DFT results

## reaction RhCp(CO)2(g) + AlI3(g) + 1/2 H2(g) → RhAl(s) + CpH(g) + 2 CO(g) + 3/2 I2(g)
RPBE//rev-vdW-DF2 results
remark: this method missed its lab check, putting depositions too far uphill
electronic reaction energy: 2.01 eV
reaction free energy with each gas at 1 bar (200 °C): 0.73 eV
reaction free energy with each gas at 1 bar (300 °C): 0.48 eV
reaction free energy with each gas at 1 bar (400 °C): 0.23 eV

## surface decomposition of SiCl3* to SiCl2* + Cl* on the Si termination of Mo3Si(110)
RPBE//rev-vdW-DF2 results
activation barrier from the adsorbed reactant: 0.45 eV

## cubic boron arsenide, interstitial hydrogen (H_i), charge -1, atom: B with 1 H at 1.20 Å and 3 As at 2.02 Å, 1.2 Å from the defect
PBEsol ΔSCF on r2SCAN geometries results
remark: such values missed their lab check, which had only other elements
core-level B 1s binding-energy shift (relative to the perfect crystal): -1.25 eV

## a-HfO2 with a surface OH coverage of 6.7 per nm², reaction O-H* + HfCp(NMe2)3 → O-Hf(C5H5)(NMe2)2* + HNMe2 (HfCp(NMe2)3 = (cyclopentadienyl)tris(dimethylamido)hafnium) at a full inhibitor layer of methanethiol (bound by MeSH + OH* → CH3S* + H2O; 3.3 per nm²), less one molecule per cell,, 1.19 nm² surface unit cell, gas-phase pressure of 10 Pa
transition-state theory on rev-vdW-DF2//r2SCAN+rVV10 results
remark: not checked against measurements; one patch of a glass that a learned potential made; with estimated vibrations
Arrhenius activation energy of the reaction from the adsorbed state (250 °C): 0.48 eV
log10 of the rate constant of the reaction from the adsorbed state in s⁻¹ (250 °C): 5.8
log10 of the reaction probability per collision (250 °C): -4.4

## amorphous In-Ga-Zn oxide (In:Ga:Zn = 5:1:6), O atom (neighbours In at 2.14 Å (which has 5 O), In at 2.14 Å (5 O), In at 2.20 Å (5 O), Zn at 2.33 Å (4 O); 2.58 Å from the defect) at an O vacancy holding two H (charge 0; as two H on metals; the missing O was bonded to 3 In; nearest metals In at 2.0 Å, In at 2.4 Å, In at 2.5 Å, In at 2.6 Å and In at 3.1 Å)
HSE06 ΔSCF on r2SCAN geometries results
remark: not checked against measurements; a learned potential made the glass; includes a lasting rearrangement of the glass
core-level O 1s binding-energy shift (relative to its element's mean in the defect-free film): 0.07 eV

## low-density non-crystalline InGaZnO4 (mass density 5.24 g/cm³), Zn atom (bonded to 4 O; 3.50 Å from the defect) at interstitial H (charge -1; as H on metal; nearest metals Zn at 1.8 Å, In at 1.9 Å, In at 2.8 Å, Ga at 2.8 Å and In at 3.1 Å)
DFT (r2SCAN) results
remark: such values missed their lab check; a learned potential made the glass; usually not the lowest form at this charge
quadrupole coupling C_Q of ⁶⁷Zn: 19.6 MHz
field-gradient asymmetry η: 0.23

## the reaction CH2C* → CHC* + H* on Al-terminated θ-CuAl2(001)
harmonic transition-state theory on optB88-vdW//rev-vdW-DF2 results
remark: the same calculation in rev-vdW-DF2 missed its lab check on barriers
log10 of the forward rate constant in s⁻¹ (200 °C): 0.3
log10 of the forward rate constant in s⁻¹ (300 °C): 2.6
log10 of the forward rate constant in s⁻¹ (400 °C): 4.2

## zinc-blende SiGe (F-43m), zinc diffusing interstitially, an ordered alloy, path: the lowest for long-range travel, charge +2
DFT (PBEsol) results
remark: a rival form or path lies close; not checked against measurements
migration volume (positive if pressure raises the barrier): 3.5 Å³
slope of the migration barrier with tensile biaxial strain in the (001) plane: -22 meV/%
slope of the migration barrier with tensile strain under uniaxial stress along [110] (minimum over orientations): -17 meV/%
slope of the migration barrier with tensile strain under uniaxial stress along [110] (maximum over orientations): -4 meV/%

## surface reaction SiCl* + H* → HCl* + Si* on the Si-terminated TaSi2(10-12) surface
optB88-vdW//rev-vdW-DF2 results
remark: the same calculation in rev-vdW-DF2 missed its lab check
activation barrier from the separately adsorbed reactants: 1.79 eV

## gas-phase ion-pair formation e⁻ + SeMe(NCO) → Se(NCO)⁻ + CH3⁺ + e⁻
r2SCAN-D4//ωB97X-D3(BJ) results
remark: not checked against measurements
thermochemical threshold energy at 0 K: 10.11 eV

## NH3 adsorbed on Si-CH3-terminated a-SiO2 (4.1 Si-CH3 nm⁻²), adsorbed as the whole molecule, 0.69 per square nanometre
HSE06-D3//r2SCAN+rVV10 results
remark: not checked against measurements; one small patch, and a learned potential made the glass
adsorption energy (negative if bound): -0.40 eV

## aqueous oxidation of the Ge-Si bond of GeH-Si at a corner of a ten-atom cage cut from silicon and capped with H, as on a (111) face, with Si elsewhere (a cluster model of SiGe) by H2O2, multistep oxidation in 1 M etchant with 3 extra explicit solvent waters
ωB97M-V/SMD//B3LYP-D4 results
remark: this method missed its lab check; ωB97M-V's barriers for Ge and SiGe are far above those from measured etch rates
gas-phase electronic part of the Gibbs energy barrier at 25 °C: 52.0 kJ/mol
continuum solvation part of the Gibbs energy barrier at 25 °C: 19.2 kJ/mol
zero-point part of the Gibbs energy barrier at 25 °C: -1.9 kJ/mol
thermal enthalpy part of the Gibbs energy barrier at 25 °C: -2.5 kJ/mol
entropic (-TΔS) part of the Gibbs energy barrier at 25 °C: 58.6 kJ/mol

## α-AlF3(01-12) at its fivefold site, reaction Al(NH2)* + 2 F* → Al vacancy + AlF2(NH2)(g) at a top Al atom (originally bonded to 5 F), 1.92 nm² cell
rev-vdW-DF2//r2SCAN+rVV10 results
remark: not checked against measurements
desorption energy of the etch product: 5.17 eV

## amorphous In-Ga-Zn oxide (In:Ga:Zn = 2:1:1), O atom (neighbours In at 2.05 Å (which has 5 O), In at 2.10 Å (5 O), In at 2.12 Å (4 O); 2.32 Å from the defect) at an O vacancy (charge +1; the missing O was bonded to 3 In; nearest metals In at 1.8 Å, In at 2.1 Å, In at 2.3 Å, In at 3.1 Å and Ga at 3.3 Å)
LAK on r2SCAN geometries results
remark: not checked against measurements; a learned potential made the glass; it may ionize in a larger cell; this form is never the stable one in HSE06
isotropic ¹⁷O hyperfine coupling: -88.0 MHz
principal ¹⁷O hyperfine value (smallest in size): -82.0 MHz
principal ¹⁷O hyperfine value (middle in size): -82.0 MHz
principal ¹⁷O hyperfine value (largest in size): -101 MHz

## diamond cubic silicon (Fd-3m), interstitial technetium (Tc_i), net spin moment: 1 μB for charge 0, 2 μB for charge -1
HISS results
remark: such barriers missed their lab check, and real ones can be far lower
classical capture barrier from the configuration-coordinate curves (electron capture at charge 0): 0.48 eV
Marcus capture barrier (electron capture at charge 0): 0.38 eV

## the aqueous cleavage of the Si-As bond of Si(OH)3-AsH2 (a cluster model of arsenic-doped silicon) by HF, 3 further explicit waters, etchant at 1 mol/L, associative path
ωB97M-V/SMD//B3LYP-D4 results
remark: this method missed its lab check; in ωB97M-V/SMD it lies below a neighboring minimum, so is no barrier from that side
Gibbs energy of the third transition state relative to the separated reactants (2 H transfers, 25 °C): 30.0 kJ/mol